First-principles data

uncovered W(110) vs. NH2/NH-terminated amorphous Si3N4 (4.3 and 4.3 per nm² respectively), initial uptake of tetrakis(dimethylamido)hafnium after the inhibitor HCOOH (100 Pa; a layer with a one-molecule gap in each cell wherever it stays), p_precursor = 10 Pa by transition-state theory on rev-vdW-DF2//r²SCAN+rVV10 (no better than guessing on published processes) (remark: this method missed its lab check on sticking probabilities; first steps on ideal surfaces, not a film's selectivity; one patch of a glass that a learned potential made; the slab has a lower form; this approach missed its lab check on selectivity; uptake on Si3N4 is rough; uptake on W(110) may be too high) → orders of magnitude by which uptake on W(110) is faster than on Si3N4 at 150 °C -5.3